Computed values

PBE gives LiPbGaF6 (space group P-31c) a magnetization M of 0.00 μB per atom. r2SCAN gives Li (space group Im-3m) a magnetization M of 0.00 μB per atom. HSEsol gives CdBePN3 (space group Cc) a magnetization M of 0.00 μB per atom. r²SCAN+U gives GdCr4O12 (space group R3) a magnetization M of 0.00 μB per atom. r2SCAN gives Ca3MnSnTe2 (space group P4/nmm) a magnetization M of 0.00 μB per atom. r2SCAN predicts that GdScTa2B6 (space group Pm) has a magnetization M of 0.00 μB per atom. r2SCAN predicts that Sr2C2S (space group Cmme) has a magnetization M of 0.00 μB per atom. HSEsol predicts that CsTlTiO3 (space group Cmcm) has a magnetization M of 0.00 μB per atom. r2SCAN predicts that Sr3Cu2O4 (space group Amm2) has a magnetization M of 0.00 μB per atom. PBE predicts that MnPdSi (space group P-62m) has a magnetization M of 1.04 μB per atom. PBE predicts that Mo5B2P (space group I4/mcm) has a magnetization M of 0.00 μB per atom. r2SCAN gives ReB2 (space group R-3m) a magnetization M of 0.00 μB per atom. r2SCAN gives TlAsTeO6 (space group Imma) a magnetization M of 0.00 μB per atom. PBE gives B2 RuAl (space group Pm-3m) a magnetization M of 0.00 μB per atom. r2SCAN gives BaWO4 (space group I41/amd) a magnetization M of 0.00 μB per atom. r2SCAN gives defect pyrochlore NaTaO3 a magnetization M of 0.00 μB per atom.